{"formula": "Ti5Si3", "sg": "P63/mcm", "case": "Mn5Si3-type, uniaxial tension along [10-10], other stress components relaxed", "xc": "r2SCAN meta-GGA", "Young's modulus E in the linear elastic regime [GPa]": 251}
{"formula": "ZrB2", "sg": "P6/mmm", "case": "AlB2-type structure, in tension along [0001], other stresses relaxed", "xc": "r2SCAN meta-GGA", "Young's modulus E in the linear elastic regime [GPa]": 395}
{"formula": "Be", "sg": "P63/mmc", "case": "[10-10] tensile deformation with full transverse and shear relaxation", "xc": "r2SCAN meta-GGA", "Young's modulus E in the linear elastic regime [GPa]": 322}
{"formula": "Sn", "sg": "I41/amd", "case": "A5-type structure, uniaxial tensile stress along [001], all other stress components zero", "xc": "r2SCAN meta-GGA", "Young's modulus E in the linear elastic regime [GPa]": 74}
{"formula": "SnS2", "sg": "P-3m1", "case": "1T polytype, uniaxial tension along [0001], all other stress components relaxed", "xc": "r²SCAN+rVV10", "Young's modulus E in the linear elastic regime [GPa]": 25.8}